First-principles data

Task: estimate the GGA-PBEsol result for LaInS2 (space group R-3m).
Answer: elastic stiffness coefficient c13 31.99 GPa, elastic stiffness coefficient c33 65.29 GPa, elastic stiffness coefficient c44 22.15 GPa, ν (Hill average) 0.297, polycrystalline longitudinal elastic wave velocity vl 3.853 km s⁻¹ and transverse elastic wave velocity in the polycrystal 2.071 km s⁻¹

Q: What does PET-MAD-S 1.6 (machine-learned potential) give for Mo4ZnGaC2 (space group P-6m2)?
A: The elastic stiffness coefficient c44 is 108.1 GPa, the ν (Hill average) is 0.284, the polycrystalline longitudinal elastic wave velocity vl is 5.739 km s⁻¹, the transverse elastic wave velocity in the polycrystal is 3.152 km s⁻¹ and the Debye temperature from elastic constants is 441.5 K.

Task: estimate the HISS result for ZrV2S4Se2 (space group P-3m1) (-2.25% biaxial strain in the (0001) plane).
Answer: net magnetic moment μ 0.25 μB per atom

Task: estimate the HSE result for SnSTe (space group C2/m) (ε_biax = -1.6% in the (100) plane).
Answer: DOS within ~0.2 eV of EF 0.139 states/eV per atom

Task: estimate the PET-OMat-S (machine-learned potential) result for ordered Ga0.25Al0.75P0.75As0.25 (space group Pmm2).
Answer: volume per atom 21.5 A^3/atom

Task: estimate the r²SCAN result for RuPtO4 (space group Cmmm) (under biaxial strain of +2.4% in the (001) plane, other dimensions fixed).
Answer: minimum optical phonon frequency ω_min at the Γ point (imaginary modes negative) 143.2 1/cm

Q: What does MACE-MPA-0 (machine-learned potential) give for TiPdNiIn (space group F-43m)?
A: The incompressibility is 131 GPa.

Task: estimate the HSE result for AuSnSb (space group P213).
Answer: ΔEf -0.09 eV atom⁻¹

Q: What does r²SCAN give for WZ aluminum arsenide?
A: The Γ-point frequency of the computational cell's topmost phonon branch is 366.2 1/cm.

Task: estimate the r2SCAN+rVV10 result for InNiF6 (space group R-3).
Answer: maximum atom-resolved spin moment 2.248 μB

Q: What does r²SCAN give for Li2CuBi (space group F-43m)?
A: The ΔEf is -0.35 eV atom⁻¹.

Q: What does MACE-MPA-0 (machine-learned potential) give for Ti6CSb (space group R-3)?
A: The minimum optical phonon frequency ω_min at the Γ point (imaginary modes negative) is 83.30 1/cm.